Calculations on the etch step (*O)2SiF2 + HCl(g) → (*O)SiClF2 + *OH (HCl breaking the Si-O back bond; once the site has reacted with 1 HF) on a-SiO2, surface OH number density = 4.1 per nm² (initial bond lengths at one Si site: Si–F 1.57 and 1.57 Å, Si–O 1.61 and 1.61 Å, cell area 1.45 nm²) with transition-state theory on ωB97M-V//r2SCAN+rVV10 with a CCSD(T) cluster correction (remark: r2SCAN+rVV10 missed its lab check on barriers; one patch of a glass that a learned potential made; one site of one small amorphous model; the surface is metastable, as it has a lower form) yield a common logarithm of the reaction frequency per free site in s⁻¹ at 25 °C, gas supplied at 1 Torr of -19.4, a common logarithm of the reaction frequency per free site in s⁻¹ at 250 °C, gas supplied at 1 Torr of -10.3, a common logarithm of the reaction frequency per free site in s⁻¹ at 600 °C, gas supplied at 1 Torr of -5.5, a base-10 logarithm of the forward rate constant in s⁻¹ at 25 °C, with the adsorbed state as the initial state of -15.5, a base-10 logarithm of the forward rate constant in s⁻¹ at 250 °C, with the adsorbed state as the initial state of -3.8 and a base-10 logarithm of the forward rate constant in s⁻¹ at 600 °C, with the adsorbed state as the initial state of 2.4. With transition-state theory on HSE06-D3(BJ)//r2SCAN+rVV10, we obtain for the reaction Si2H6(g) → Si2H5* + H* (dissociative adsorption) at the two atoms of one dimer (bare Si and bare Si) on otherwise H-covered Si(001)-2×1 (2.36 nm² cell) (remark: r2SCAN+rVV10 missed its lab check on barriers) a log10 of the number of barrier crossings per second per free site from the gas at 1 Torr, 400 °C of 4.7, a log10 of the number of barrier crossings per second per free site from the gas at 1 Torr, 600 °C of 4.0, a log10 of the number of barrier crossings per second per free site from the gas at 1 Torr, 800 °C of 3.6, a log10 of the number of barrier crossings per second per free site from the gas at 1 Torr, 1000 °C of 3.4, a base-10 logarithm of the rate constant (s⁻¹) at 400 °C, with the adsorbed state as the initial state of 11.1 and a base-10 logarithm of the rate constant (s⁻¹) at 600 °C, with the adsorbed state as the initial state of 11.4.